First-principles data

| Formula | Space group | Theory | Remark | Result |
|---|---|---|---|---|
| K2SbF5 (potassium pentafluoroantimonate(III)) | Cmcm | r2SCAN meta-GGA | has imaginary modes | electronic permittivity 2.29; ionic permittivity 5.16; refractive index 1.51; birefringence 0.061; reflectance below the gap 0.042; electronic polarisability 9.71 Å³ per formula unit |
| Sr2AlVO5 | Ima2 | r2SCAN+U | - | isochoric specific heat at 298 K 0.520 J/(g K) |